a Zr monomer on Ag(100) was studied in r2SCAN+rVV10 (remark: this method missed its lab check on barriers), where its hopping barrier along the easiest diffusion direction equals 0.612 eV and its surface exchange barrier equals 0.437 eV.